{"compound": "non-crystalline HfSiO4", "system": "reaction Hf-O + H2S → Hf-SH + H-O of one molecule with one Hf-O bond, at a typical 2.07 Å Hf–O bond (attacked Hf with CN = 6 to O, leaving O bound to 1 Si + 2 Hf, angles 100° and 141° to the bond), final state", "method": "r2SCAN+rVV10", "remark": "a learned potential made the glass; other bonds change too; the attacked bond doesn't fully break", "leaving-group distance d(Hf–O_lg) at the attacked Hf [Å]": 2.21, "Hf(attacked)–S(molecule) distance [Å]": 2.52, "S–H distance (S from the molecule, H the transferred atom) [Å]": 2.87, "distance of the transferred hydrogen atom from the leaving oxygen atom [Å]": 0.98}